Simulation summary

Compound	Symmetry	System	Method	Remark	Electron effective mass [m_e]	experiment
zinc-blende GaP	F-43m	-2% biaxial strain in the (110) plane	LDA	-	0.36	GaP (F-43m): electron mass 0.25 m_e (n-type, cyclotron mass, B along [100], pulsed-field cyclotron resonance)
wurtzite MgSe	P63mc	+5.4% shear strain between [0001] and [11-20]	WC	-	0.19	-
cubic Ba2YNbO6	Fm-3m	+2% (111) biaxial strain	LDA	doubtful: the result may have an error that comes from the set-up or the analysis	0.64	-
monoclinic GeSi2N4	Cc	-	PBE	-	0.43	-
calcite-type CdCO3	-	+3% (0001) biaxial strain	MS2	-	0.52	-
cubic PbSiO3	Pm-3m	-0.8% (111) biaxial strain	PBE	-	0.29	-
orthorhombic Al3P2As	Imm2	-	revPBE	doubtful	0.33	-
tetragonal Hf2SnSiO8	I-4m2	-3% (110) biaxial strain	LAK	-	0.59	-